First-principles data

We ran HSE06 on triclinic FeMg7O16Si4 (space group P-1, #2) and found that its theoretical direct gap Eg^dir is 4.07 eV.